Calculated properties

compound, space group, system, theory, unit-cell parameter a [angstrom], lattice parameter c [angstrom], mean distance between the dopant and its 3 nearest neighbours [angstrom], relative variation of the volume per atom [%]
ZrMoS3Te, "P3m1, trigonal", "Hf_Zr center, 1 in 4", PBE+D3(BJ), 3.321, 12.82, 2.444, 0.011